DFT results

At the r²SCAN+rVV10 level, the (310) surface of tetragonal Tb5HgSe4 in I4/m, tetragonal shows a γ_surf of 0.85 J/m^2.
According to RPBE, the (001) surface of tetragonal MoCr2MnAl2 in P4mm, tetragonal has an energy of carbon adsorption with the revised Perdew–Burke–Ernzerhof (RPBE) functional of 1.21 eV.
According to DFT (r2SCAN), tetragonal TaRh5Ga4 in P4/mmm, tetragonal has a shear modulus G of 95 GPa and a Young's modulus E of 249 GPa.
According to r²SCAN+rVV10, tetragonal Li2BaSnS4 in I-42m, tetragonal has a hydrogenic donor ionization energy ED of 125.3 meV, an effective Bohr radius of a hydrogenic donor of 6.63 Å and an effective static dielectric constant seen by a point charge of 9.0.
At the DFT (r2SCAN) level, orthorhombic Ni5Pt2 in Cmmm, orthorhombic shows a computed energy band gap of 0.00 eV.
According to r²SCAN+rVV10, the (110) surface of AlSb in F-43m has an ionization potential (semilocal DFT) of 5.06 eV and an electron affinity (semilocal DFT) of 3.62 eV. As measured, it has an ionisation energy of 5.22 eV (single crystal, (110) face, 2e+17 carriers per cm³, 300 K, p-type, photoemission threshold) and an electron affinity of 3.65 eV (single crystal, (110) face, photoelectric threshold minus gap).
At the DFT (r2SCAN) level, the (102) surface of MnFeAl2 in Pmmm shows a vacuum work function of 4.47 eV.
At the G0W0 with spin-orbit coupling level, YAgTe2 in P-421m shows a computed energy band gap of 1.65 eV.